ScSbSe<sub>3</sub>, two-dimensional crystal
functional: GGA-PBEsol
remark: doubtful
electron affinity: 3.93 eV